First-principles data

a-HfO₂ (6.7 OH/nm²), (cyclopentadienyl)indium adsorbed, surface cell area 1.19 nm²
functional: ωB97M-V//r²SCAN+rVV10
remark: not checked against measurements; one patch of a glass that a learned potential made
molecular E_ads, negative for exothermic adsorption: -0.96 eV

bare Cu(111) slab, reaction SiH3(NSi2H6) → SiH3* + NSi2H6* at a full inhibitor layer of butanethiol (bound by BuSH → C4H9S* + ½ H2; 6.1 per nm²), less one molecule per cell,, surface cell area 1.48 nm²
functional: optB88-vdW//r²SCAN+rVV10
remark: not checked against measurements; from a constrained structure, not a true saddle; the inhibitors move aside, over an unknown barrier
apparent activation energy relative to the separated reactants: 2.09 eV
ΔE‡ (from the adsorbed state): 2.73 eV
ΔETS = ETS(with inhibitor) − ETS(without inhibitor), best site on each surface: 1.51 eV

clean NiSi(010) (Pnma setting, b the shortest axis), reaction [C6H5N]H* + Ru(EtCp)2 → [C6H5N]Ru(EtCp)* + EtCpH (Ru(EtCp)2 = bis(ethylcyclopentadienyl)ruthenium) at a full inhibitor layer of aniline (bound by aniline → C6H6N* + H*; 2.7 per nm²), less one molecule per cell,, in-plane cell area 1.13 nm², pressure of the gas 10 Pa
functional: transition-state theory on optB88-vdW//r²SCAN+rVV10
remark: not checked against measurements; crowded by its periodic images; from a constrained structure, not a true saddle; the slab has a lower form; with estimated vibrations
log10 of the first-order rate constant for reaction of the adsorbed species, in s⁻¹, at 250 °C: -25.0

bare Ge(100), with buckled dimers (p(2×2)), reaction Si2H6 → SiH3* + SiH3*, 1.28 nm² cell, gas at 10 Pa
functional: transition-state theory on r²SCAN+rVV10
remark: this method missed its lab check on sticking probabilities; a higher saddle may lie on the way; a lower path may exist; an unconfirmed saddle; with estimated vibrations
base-10 logarithm of the Arrhenius A factor for reaction from the adsorbed precursor state in s⁻¹ at 250 °C: 11.4
log10 of the first-order rate constant for reaction of the adsorbed species, in s⁻¹, at 250 °C: 4.1

a-TiO₂ (4.1 OH/nm²), reaction Mo(C6H6)2 → Mo(C6H6)* + C6H6, surface cell area 1.46 nm²
functional: r²SCAN+rVV10
remark: not checked against measurements; one patch of a glass that a learned potential made
E_des of the gaseous product: 0.65 eV

NH₂-terminated α-cristobalite SiO₂(101) (4.9 NH₂/nm²), methoxo(methyl)bis(methylcyclopentadienyl)hafnium adsorbed, in-plane cell area 1.63 nm², pressure of the gas 10 Pa
functional: transition-state theory on HSE06-D3(BJ)//r²SCAN+rVV10
remark: not checked against measurements; the slab has a lower form; the surface is metastable, as it has a lower form
log10 θeq of the intact molecule at 250 °C, neglecting reactions: -5.6

bare Mo(110), reaction Ru(cymene)(chd) → Ru(cymene)* + chd* (Ru(cymene)(chd) = (1,3-cyclohexadiene)(p-cymene)ruthenium), 1.12 nm² cell
functional: optB88-vdW//r²SCAN+rVV10
remark: r2SCAN+rVV10 missed its lab check on barriers; a higher saddle may lie on the way; crowded by its periodic images; the adsorbed molecule has a nearly broken bond
ΔE‡ (from the adsorbed state): 2.16 eV

OH- and H-passivated Si(100)-(2×1) with one of each on every dimer and the OH groups lined up on a single side of the row, reaction O-H* + Hf(NMe2)4 → O-Hf(NMe2)3* + HNMe2 (Hf(NMe2)4 = tetrakis(dimethylamido)hafnium) at a full inhibitor layer of (dimethylamino)trimethylsilane (bound by SiMe3(NMe2) + H* → SiC3H9* + C2H7N; 3.4 per nm²), less one molecule per cell,, surface cell area 1.18 nm²
functional: ωB97M-V//r²SCAN+rVV10
remark: not checked against measurements
reaction energy to the adsorbed products, relative to the separated reactants: -1.88 eV
overall energy change of reaction from isolated reactants to isolated products: -1.70 eV

dimerized (100) face of Si₀.₅Ge₀.₅ (2×1 reconstruction, every dimer atom singly H-terminated), reaction Ge-H* + Ru(dmbd)(CO)3 → Ge-Ru(CO)3(dmbd·H)* (Ru(dmbd)(CO)3 = tricarbonyl(2,3-dimethylbutadiene)ruthenium), in-plane cell area 1.22 nm², pressure of the gas 10 Pa
functional: transition-state theory on r²SCAN+rVV10
remark: this method missed its lab check on sticking probabilities; one random arrangement of the alloy; the product can fall back, so it assumes a further step that takes 1 s; the saddle may be that of another motion
log10 of the net rate per site in s⁻¹ at 150 °C, ignoring competing reactions: -11.9
log10 of the net rate per site in s⁻¹ at 250 °C, ignoring competing reactions: -10.7
log10 of the net rate per site in s⁻¹ at 350 °C, ignoring competing reactions: -11.1
log10 of the net rate per site in s⁻¹ at 450 °C, ignoring competing reactions: -11.4

hydroxylated wurtzite ZnO(0001), with 5.6 bridging OH per nm², reaction O-H* + Ru(dmbd)(CO)3 → O-Ru(CO)3(dmbd·H)* (Ru(dmbd)(CO)3 = tricarbonyl(2,3-dimethylbutadiene)ruthenium), 1.08 nm² cell
functional: rev-vdW-DF2//r²SCAN+rVV10
remark: r2SCAN+rVV10 missed its lab check on barriers; a lower path may exist; a lower, reacted state exists; the polar slab has an unscreened field
ΔE‡ (from the adsorbed state): 1.68 eV

bare W(110), reaction AlMe2(OiPr) → AlC4H10O* + CH3* (AlMe2(OiPr) = isopropoxodimethylaluminium) at a full inhibitor layer of butanethiol (bound by BuSH → C4H9S* + ½ H2; 6.1 per nm²), less one molecule per cell,, 1.48 nm² cell, gas at 10 Pa
functional: transition-state theory on r²SCAN+rVV10
remark: not checked against measurements; from a constrained structure, not a true saddle; the inhibitors move aside, over an unknown barrier; the reference layer relaxed to a lower form; the top may be a constrained point on the way into the layer; with estimated vibrations
base-10 logarithm of the Arrhenius A factor for reaction from the adsorbed precursor state in s⁻¹ at 250 °C: 12.1
log10 of the first-order rate constant for reaction of the adsorbed species, in s⁻¹, at 250 °C: 1.2

non-crystalline RuO₂ skin on Ru(0001) carrying 3.8 OH groups per nm² (native oxide of ruthenium, modelled), reaction O-H* + HfCpCl3 → O-Hf(C5H5)Cl2* + HCl (HfCpCl3 = trichloro(cyclopentadienyl)hafnium), surface cell area 1.57 nm²
functional: optB88-vdW//r²SCAN+rVV10
remark: r2SCAN+rVV10 missed its lab check on barriers; a higher saddle may lie on the way; a structure isn't fully relaxed; includes a change of the surface's moments; its electronic state is in doubt; one patch of a glass that a learned potential made; other bonds change too
ΔE‡ (from the adsorbed state): 1.48 eV